First-principles data

At the r²SCAN+rVV10 level, Br₅Cs₂Ni (P4/mmm, no. 123) shows a net magnetic moment of 0.0 μB/atom.